[r²SCAN] VPt6Ag (P4/mmm): mean Bader basin volume (V) = 8.9 Å³, mean Bader basin volume (Pt) = 16.4 Å³, mean Bader basin volume (Ag) = 13.6 Å³
[r²SCAN] YAg₂ (Imma, orthorhombic): mean Bader basin volume (Y) = 17.1 Å³, mean Bader basin volume (Ag) = 24.4 Å³
[r²SCAN] V6RhSi (Pm-3): mean Bader basin volume (V) = 11.1 Å³, mean Bader basin volume (Rh) = 20.1 Å³, mean Bader basin volume (Si) = 17.9 Å³
[r²SCAN] Sc₅Sn₃ (P6₃/mcm, hexagonal): mean Bader basin volume (Sc) = 14.6 Å³, mean Bader basin volume (Sn) = 38.1 Å³
[r2SCAN+rVV10] CsNa2I3 (Immm): mean Bader basin volume (Cs) = 41.1 Å³, mean Bader basin volume (Na) = 10.7 Å³, mean Bader basin volume (I) = 59.6 Å³
[r²SCAN] K2Na2IrO4 (P21/c): mean Bader basin volume (K) = 19.7 Å³, mean Bader basin volume (Na) = 8.2 Å³, mean Bader basin volume (Ir) = 22.1 Å³, mean Bader basin volume (O) = 16.1 Å³
[r²SCAN] Ca3Pt7Cu2 (R-3m): mean Bader basin volume (Ca) = 13.0 Å³, mean Bader basin volume (Pt) = 21.3 Å³, mean Bader basin volume (Cu) = 12.7 Å³
[r²SCAN] KLiPuS₃ (Cmcm, orthorhombic): mean Bader basin volume (K) = 22.1 Å³, mean Bader basin volume (Li) = 3.3 Å³, mean Bader basin volume (Pu) = 19.0 Å³, mean Bader basin volume (S) = 34.0 Å³
[r2SCAN+rVV10] Sb₄SiTe₇ (P3̄m1, trigonal): mean Bader basin volume (Sb) = 25.7 Å³, mean Bader basin volume (Si) = 18.9 Å³, mean Bader basin volume (Te) = 36.2 Å³
[r²SCAN] Cs₂BaCeO₄ (P2/m, monoclinic): mean Bader basin volume (Cs) = 32.3 Å³, mean Bader basin volume (Ba) = 24.4 Å³, mean Bader basin volume (Ce) = 16.9 Å³, mean Bader basin volume (O) = 16.5 Å³
[r²SCAN] KAu(NO₃)₄ (P2₁/c, monoclinic): mean Bader basin volume (K) = 20.6 Å³, mean Bader basin volume (Au) = 17.6 Å³, mean Bader basin volume (N) = 5.9 Å³, mean Bader basin volume (O) = 15.6 Å³
[r2SCAN+rVV10] ordered Ga₀.₅Al₀.₅Bi (R3m, rhombohedral): mean Bader basin volume (Ga) = 23.0 Å³, mean Bader basin volume (Al) = 13.2 Å³, mean Bader basin volume (Bi) = 45.3 Å³